First-principles data

r2SCAN+D3(BJ)-ATM predicts that As substituting for S (site 2 of 2) in Cd3S2Se (space group P3m1) (1 in 8) (remark: doubtful: the moment doesn't fit the electron count, so bands are partly filled on this k-mesh) has a total spin moment m<sub>s</sub> of the cell of 0.778 Bohr magnetons and a highest spin moment of any atom of 0.227 Bohr magnetons.
PBEsol predicts that neutral Ti<sub>Ca</sub> in cubic perovskite CaTiO<sub>3</sub> (40-atom host supercell) (remark: doubtful) has a total spin moment m<sub>s</sub> of the cell of 1.991 Bohr magnetons.
HSE06 gives Ir<sub>Ru</sub> in marcasite-type RuAs<sub>2</sub> (1 out of 8) (remark: doubtful) a total spin moment m<sub>s</sub> of the cell of 0.250 Bohr magnetons and a highest spin moment of any atom of 0.104 Bohr magnetons.
LAK gives As<sub>Se</sub> in Cd<sub>2</sub>HgSeTe<sub>2</sub> (space group P3m1) (1 out of 4) (remark: doubtful) a total spin moment m<sub>s</sub> of the cell of 0.412 Bohr magnetons and a highest spin moment of any atom of 0.069 Bohr magnetons.
PBE predicts that Sb<sub>Sn</sub> in SnSi<sub>7</sub> (space group P-43m) (1 out of 4) (remark: doubtful) has a total spin moment m<sub>s</sub> of the cell of 0.491 Bohr magnetons and a highest spin moment of any atom of 0.006 Bohr magnetons.
r2SCAN+D3(BJ) predicts that neutral V<sub>Mo</sub> (site 1 of 2) in W<sub>2</sub>Mo<sub>2</sub>S<sub>5</sub>Se<sub>3</sub> (space group P3m1) (36-atom host supercell) (remark: doubtful: the moment doesn't fit the electron count, so bands are partly filled on this k-mesh) has a total spin moment m<sub>s</sub> of the cell of 1.353 Bohr magnetons and a highest spin moment of any atom of 0.148 Bohr magnetons.
r2SCAN predicts that Bi substituting for Se in Cu2AlGaSe4 (space group I-4) (1 in 16) (remark: doubtful) has a total spin moment m<sub>s</sub> of the cell of 0.111 Bohr magnetons and a highest spin moment of any atom of 0.021 Bohr magnetons.
PBE+D3(BJ) predicts that Cl<sub>Se</sub> (site 1 of 4) in HfSSe (space group P3m1) (x_Cl = 25%) (remark: doubtful) has a total spin moment m<sub>s</sub> of the cell of 0.263 Bohr magnetons and a highest spin moment of any atom of 0.084 Bohr magnetons.
r2SCAN+D3(BJ) gives neutral Cu<sub>i</sub> in Mg<sub>3</sub>ICl<sub>5</sub> (space group P31m) (27-atom host supercell) a total spin moment m<sub>s</sub> of the cell of 1 Bohr magnetons and a highest spin moment of any atom of 0.257 Bohr magnetons.
LDA gives Sn<sub>Al</sub> (site 2 of 3) in Al<sub>3</sub>GaO<sub>6</sub> (space group R3) (x_Sn = 16.7%) (remark: doubtful) a total spin moment m<sub>s</sub> of the cell of 0.440 Bohr magnetons and a highest spin moment of any atom of 0.298 Bohr magnetons.
LDA gives a neutral Sc vacancy (6-fold site) in Sc3C2F (space group P-3m1) (24-atom cell) (remark: doubtful: the moment doesn't fit the electron count, so bands are partly filled on this k-mesh) a total spin moment m<sub>s</sub> of the cell of 2.421 Bohr magnetons and a highest spin moment of any atom of 0.251 Bohr magnetons.
HSE06 predicts that a neutral Al-on-As antisite (site 3 of 5) in Al8P3As5 (space group Pm) (32-atom cell) (remark: doubtful) has a total spin moment m<sub>s</sub> of the cell of 0.500 Bohr magnetons and a highest spin moment of any atom of 0.052 Bohr magnetons.